First-principles data

[r2SCAN] trigonal ordered ZnS0.25Te0.75 [P3m1], Au substituting for Zn (Au_{Zn}) (site 4 of 4), 1 out of 16: substitution energy = 1.50 eV
[LDA] orthorhombic IrCo4Cu3Al8 [Pmm2], Li substituting for Cu (Li_{Cu}) (next to 8 Al, 5 Cu and 1 Ir), 1 out of 6 (remark: doubtful: it includes the strain energy of another functional's geometry): substitution energy = 0.07 eV
[N12] triclinic NbS3, Mo substituting for Nb (Mo_{Nb}) (site 1 of 2), 1 out of 8 (remark: doubtful: it includes the strain energy of another functional's geometry): substitution energy = 1.79 eV
[MACE-MPA-0 (machine-learned potential)] Mn23C6 [Fm-3m], Re substituting for Mn (12-fold site), 1 in 23: substitution energy = 0.48 eV
[GAM] γ2-Mn5Al8 [R3m], Ti substituting for Al (Ti_{Al}) (next to 8 Al and 3 Mn), 1 out of 16 (remark: doubtful: it includes the strain energy of another functional's geometry): substitution energy = -0.26 eV
[r2SCAN+rVV10] hexagonal Sc6MoAs2 [P-62m], Lu substituting for Sc (Lu_{Sc}) (12-fold site), 1 out of 18 (remark: doubtful: it includes the strain energy of another functional's geometry): substitution energy = 0.35 eV
[LDA] monoclinic Ag5Cu4 [C2/m], Pt substituting for Ag (Pt_{Ag}) (site 2 of 3), 1 out of 20 (remark: doubtful: it includes the strain energy of another functional's geometry): substitution energy = -0.35 eV
[SevenNet-0 (machine-learned potential)] Zr3Ti3Sn2Si [P-62m], Mo substituting for Zr, 1 in 9: substitution energy = 0.81 eV